We ran ωB97X-D3(BJ) on gaseous MoMeCl2⁺ (triplet, cation of: dichloro(methyl)molybdenum) and found that its E_ZPE is 1.015 eV, its lowest vibrational frequency in the harmonic approximation is 60 cm⁻¹ and its maximum harmonic vibrational wavenumber is 3152 cm⁻¹.
We ran ωB97X-D3(BJ) on gaseous TaH2⁺ (triplet, cation of: tantalum dihydride) and found that its E_ZPE is 0.291 eV.